First-principles data

1. Ta4PdIr11 [Amm2], close pair: hybrid DFT (HSE06) density of states within about 0.4 eV of the Fermi energy 0.277 states/eV per atom
2. rhombohedral Bi2Se3 [R-3m], Ir substituting for Bi, 1 in 14: DFT (r2SCAN) (remark: doubtful: it includes the strain energy of another functional's geometry) substitution energy E_sub 1.1 eV
3. Zn8Se4TeS3 [R3m]: DFT (PBEsol) formation energy -0.7 eV per atom
4. PuB₂C [No. 166], neutral V_{Pu} (15-fold site), 24-atom simulation cell, with respect to the elemental phases: MACE-MPA-0 (machine-learned potential) ΔE_f 4.2 eV
5. BaZn2AsSb [P4/nmm]: hybrid DFT (HSE06) density of states within about 0.2 eV of the Fermi energy 0.204 states/eV per atom
6. HfSnPtS₆, Bi_{Pt} in a sheet, 1 out of 4: HSE12 calculated largest energy gap near the Fermi level 1.299 eV, highest spin moment of any atom 0.107 μ_B
7. CaYNi₄Si₄ [No. 65], Au_{Ni}, 1 out of 12: DFT (r2SCAN) a-axis length 5.617 Å, unit-cell parameter b 5.636 Å, lattice constant c 9.634 Å, mean dopant-site bond length (CN = 4) 2.458 Å, volume change per atom 1.855 %
8. Rh₃Cu [No. 12]: optPBE-vdW density of states within about 0.4 eV of the Fermi energy 1.462 states/eV per atom
9. KRhF6 [R-3m], (11-20) surface, 3.8 Å film: DFT (r2SCAN) magnetic moment 0.2 μB per atom
10. NiPtO3 [R-3], (11-20) surface, 7.7 Å film: DFT (PBEsol) (remark: not the ground state) workfunction 6.4 eV
11. Ag₃Ga₂Al₆ [No. 166], neutral Gaᵢ, 44-atom simulation cell, with respect to the elemental phases: DFT (r2SCAN) (remark: doubtful) ΔE_f 2.2 eV
12. Sr₂LaCoMnO₇ [No. 107], neutral V_{Sr} (9-fold site), 48-site supercell: DFT (PBEsol) density of states within about 0.4 eV of the Fermi energy 0.419 states/eV per atom, highest spin moment of any atom 2.436 μ_B
13. Mg2C3 [Pnnm], Ag substituting for Mg, 1 in 16: BEEF-vdW (remark: doubtful: the moment doesn't fit the electron count, so bands are partly filled on this k-mesh) net spin magnetisation per cell 0.777 μ_B, highest spin moment of any atom 0.067 μ_B
14. CoIr₅Cu₂Al₆ [No. 6]: hybrid DFT (HSE06) (remark: doubtful: it includes the strain energy of another functional's geometry) formation energy -0.3 eV per atom
15. WAs2 [Cmc21], (010) surface, 5.9 Å film: MS-B86bl density of states within about 0.2 eV of the Fermi energy 0.768 states/eV per atom
16. TaNb₂Si₆ (001) surface [No. 21], thickness t = 6.6 Å: DFT (r2SCAN) workfunction 4.1 eV